Computed values

1. NiLa₃O [Pm-3m, no. 221]: PBEsol calculated band gap Eg 0.00 eV
2. Sr₄Sb₂S [I4/mmm, no. 139]: PBEsol (remark: doubtful) relative permittivity εr (electronic contribution, averaged over directions) 9.688, long-wavelength index of refraction (isotropic average) 3.112
3. Pb2SnSiSb4 [I-4], at 3 GPa: PET-MAD-S 1.6 (machine-learned potential) cell volume per atom 26.7 Å³/atom
4. Au₂CoMgB [P4/mmm, no. 123]: PET-OMat-S (machine-learned potential) bulk modulus K 130 GPa